First-principles data

| crystal | space group | case | method | volume [Å3/atom] |
|---|---|---|---|---|
| tetragonal Mn3N3Ti | #129 | - | DFT-r2SCAN | 10.2 |
| rhombohedral BHf3 | #166 | - | DFT-r2SCAN | 17.7 |
| Co3WN5 | Cm | - | DFT-r2SCAN | 10.3 |
| monoclinic FeRuSc2Te6 | #6 | - | r²SCAN+rVV10 | 26.6 |
| Te2S3 | P3221 | - | r²SCAN+rVV10 | 27.6 |
| orthorhombic NiRuTaTe2 | #62 | - | r²SCAN+rVV10 | 20.2 |
| monoclinic CuHgO2 | #12 | - | DFT-HSE06 | 14.6 |
| Ag4MoO4 | P21/c | no spin | DFT-r2SCAN | 14.5 |
| orthorhombic AuLaO4Ru | #26 | - | DFT-r2SCAN | 14.0 |
| tetragonal Ga3Ge5Zn2 | #111 | - | DFT-r2SCAN | 20.8 |
| tetragonal N5Nb2ScZn | #123 | - | DFT-r2SCAN | 12.9 |
| orthorhombic OScSr | #63 | - | DFT-r2SCAN | 26.6 |
| KSr9Ti6V4N20 | P1 | - | DFT-r2SCAN | 14.2 |
| orthorhombic As3Ge2Pt5 | #62 | nonmagnetic calculation | r²SCAN+rVV10 | 17.4 |
| monoclinic BO5SiY | #15 | - | DFT-r2SCAN | 9.0 |
| rhombohedral Mn2Rh2S5 | #160 | - | r²SCAN+rVV10 | 17.4 |
| trigonal Nb2Se5Zn2 | #156 | - | r²SCAN+rVV10 | 21.1 |
| monoclinic F7Mn2W | #5 | - | r²SCAN+U | 13.6 |
| monoclinic Ca5N4Pm7Sn2Tl2 | #10 | - | DFT-r2SCAN | 24.1 |
| Ga2TaO5 | P1 | - | DFT-r2SCAN | 11.8 |
| rhombohedral Sb4Sr5V | #146 | - | DFT-r2SCAN | 33.7 |
| triclinic Na2O13W4 | #2 | - | DFT-r2SCAN | 13.3 |
| monoclinic Nb2S5 | #8 | - | r²SCAN+rVV10 | 21.3 |
| orthorhombic O5Sc2Zr | #63 | - | DFT-r2SCAN | 13.5 |